We ran r2SCAN on r2SCAN+rVV10 geometries on a surface Mo atom (bonded to O, H and 10 Mo, and to O of the adsorbate; 1.2 Å below the adsorbate-free surface's top heavy atom) beside the adsorbed product of the step H2O → OH* + H* (H2O dissociates at a bond to H) on O-covered Mo(110) (0.50 ML, threefold sites, 2×1) (coverage 0.89 per nm²) (remark: the product may have lower forms) and found that its Mo Bader charge (ground state) is 0.71 e and its Q_Bader of Mo (final state, incl. core-hole charge) is 0.26 e.